Computed values

Within DFT (r2SCAN), Fe1 Ge1 Pb1 (#132) is found to have a D(E) averaged from about 0.4 eV below to about 0.4 eV above E_F of 0.563 states/eV per atom, a spin polarization near the Fermi level of -30.58 %, a largest single-site spin moment (m_max) of 2.825 μB and an energy difference ΔE with respect to the Ima2 ordered configuration of 3.274 meV per atom.